Computed values

| Crystal | Space group | System | Method | Result |
|---|---|---|---|---|
| ScAlO3 perovskite | Pnma | - | a thermal average over PBEsol's bands (fitted to HSE06's) | m*_cond (electrons, HSE06 bands) 3.402 mₑ |
| delafossite AgAlO2 | R-3m | - | a thermal average over PBEsol's bands (fitted to HSE06's) | m*_cond (electrons, HSE06 bands) 0.538 mₑ |
| wurtzite BeO | - | carriers: electrons | a thermal average over PBEsol's bands (fitted to HSE06's) | m*_cond (electrons, HSE06 bands) 0.594 mₑ |
| La1 O1 P1 Zn1 | P4/nmm, #129 | - | a thermal average over PBEsol's bands (fitted to HSE06's) | m*_cond (electrons, HSE06 bands) 0.272 mₑ |
| cristobalite-type BAsO4 | - | - | a thermal average over PBEsol's bands (fitted to HSE06's) | m*_cond (electrons, HSE06 bands) 0.652 mₑ |
| Li2 Mg1 O2 | P-3m1, #164 | - | a thermal average over PBEsol's bands (fitted to HSE06's) | m*_cond (electrons, HSE06 bands) 0.540 mₑ |
| Ba2 Cu1 O4 Sc1 | P4/mmm, #123 | - | a thermal average over PBEsol's bands (fitted to HSE06's) | m*_cond (electrons, HSE06 bands) 1.505 mₑ |
| As1 Cd1 Ga1 S1 | R3m, #160 | - | a thermal average over PBEsol's bands (fitted to HSE06's) | m*_cond (electrons, HSE06 bands) 0.093 mₑ |
| Ba1 Cd1 F1 P1 | P4/nmm, #129 | - | a thermal average over PBEsol's bands (fitted to HSE06's) | m*_cond (electrons, HSE06 bands) 0.303 mₑ |
| CuZn2InSe4 | I-42m | - | a thermal average over PBEsol's bands (fitted to HSE06's) | m*_cond (electrons, HSE06 bands) 0.125 mₑ |
| Na1 P1 Sr1 | P-62m, #189 | - | a thermal average over PBEsol's bands (fitted to HSE06's) | m*_cond (electrons, HSE06 bands) 0.235 mₑ |
| LiAgGa2Te4 | I-4 | - | a thermal average over PBEsol's bands (fitted to HSE06's, with spin-orbit coupling) | m*_cond (electrons, HSE06 bands) 0.177 mₑ |
| B1 BaO | - | - | a thermal average over PBEsol's bands (fitted to HSE06's) | m*_cond (electrons, HSE06 bands) 0.515 mₑ |
| Ag1 Al1 Cd1 Hg1 S4 | I-4, #82 | carriers: electrons | a thermal average over PBEsol's bands (fitted to HSE06's) | m*_cond (electrons, HSE06 bands) 0.206 mₑ |
| 3R-CuAlO2 | - | - | a thermal average over PBEsol's bands (fitted to HSE06's) | m*_cond (electrons, HSE06 bands) 0.709 mₑ |
| BiGaO3 | Pcca | - | a thermal average over PBEsol's bands (fitted to HSE06's) | m*_cond (electrons, HSE06 bands) 0.369 mₑ |
| Bi2 O1 Se2 | P4/nmm, #129 | - | a thermal average over PBEsol's bands (fitted to HSE06's, with spin-orbit coupling) | m*_cond (electrons, HSE06 bands) 0.127 mₑ |
| chalcopyrite NaPN2 | I-42d | - | a thermal average over PBEsol's bands (fitted to HSE06's, with spin-orbit coupling) | m*_cond (electrons, HSE06 bands) 0.858 mₑ |
| Na1 O2 Pr1 | I41/amd, #141 | - | a thermal average over PBEsol's bands (fitted to HSE06's) | m*_cond (electrons, HSE06 bands) 0.420 mₑ |
| CuAu-ordered GaAlAs2 | P-4m2 | carriers: both | a thermal average over PBEsol's bands (fitted to HSE06's, with spin-orbit coupling) | m*_cond (electrons, HSE06 bands) 0.174 mₑ; m*_h,cond (HSE06 bands) 0.513 mₑ |
| B1 Cu1 Hg2 S4 | I-4, #82 | - | a thermal average over PBEsol's bands (fitted to HSE06's) | m*_cond (electrons, HSE06 bands) 0.188 mₑ |
| Lu2CdS4 | Fd-3m | - | a thermal average over PBEsol's bands (fitted to HSE06's) | m*_cond (electrons, HSE06 bands) 0.274 mₑ |
| AgZn2GaSe4 | I-42m | - | a thermal average over PBEsol's bands (fitted to HSE06's) | m*_cond (electrons, HSE06 bands) 0.134 mₑ |